Computed values

## Au4Cu3Hg in I4/mmm
MACE-MPA-0 (machine-learned potential) results
C44: 31.54 GPa
ν (Hill average): 0.408
polycrystalline P-wave velocity: 3.126 km s⁻¹
polycrystalline shear wave velocity: 1.234 km s⁻¹
Debye temperature ΘD from the average sound velocity: 164.1 K

## Ca2N2Sr in No. 164
PET-MAD-S 1.6 (machine-learned potential) results
C44: 50.98 GPa
ν (Hill average): 0.301
polycrystalline P-wave velocity: 5.568 km s⁻¹
polycrystalline shear wave velocity: 2.972 km s⁻¹
Debye temperature ΘD from the average sound velocity: 373.4 K

## CuMo8 in No. 139, on the lattice of TiMo8
PET-OMat-S (machine-learned potential) results
C44: 39.15 GPa
ν (Hill average): 0.381
polycrystalline P-wave velocity: 5.248 km s⁻¹
polycrystalline shear wave velocity: 2.300 km s⁻¹
Debye temperature ΘD from the average sound velocity: 308.2 K

## AgIr6Pt in No. 123
SevenNet-0 (machine-learned potential) results
C44: 97.11 GPa
ν (Hill average): 0.396
polycrystalline P-wave velocity: 4.487 km s⁻¹
polycrystalline shear wave velocity: 1.862 km s⁻¹
Debye temperature ΘD from the average sound velocity: 254.4 K